First-principles data

| Formula | System | Method | Remark | Magnetic moment of the Ru solute [Bohr magnetons] |
|---|---|---|---|---|
| Ru-containing symmetric tilt CSL boundary Σ13 (510)[001] in fcc-Cu | dopant on Cu site, 3.07 dopant atoms/nm² | DFT (PBEsol) | the functionals differ on the solute's moment | 0.00 |